- clean rutile TiO2(110), ordered monolayer of the carboxylic acid C9H18O2 (R-COOH → RCOO* + H*, R = octyl, H* on a surface anion): BEEF-vdW on rev-vdW-DF2 geometries (remark: not checked against measurements; sensitive to the slab's thickness; a small difference, which magnifies errors; at one density or more, not every molecule is bonded to the surface; at one density or more, protons moved, so the layer isn't quite the equation's product) differential reaction energy per molecule from 3.49 to 5.23 molecules/nm² (negative = favorable) -0.9 eV